the Σ9 [1-10] (771)/(-5-57) ATGB in fcc Al was studied in PBEsol (remark: the same calculation in r2SCAN missed its lab check), where its specific grain boundary energy equals 0.510 J m-2.
Within PBEsol, fcc Cu Σ3 (112)[1-10] symmetric tilt grain boundary (remark: the same calculation in r2SCAN missed its lab check) is found to have a specific grain boundary energy of 0.678 J m-2.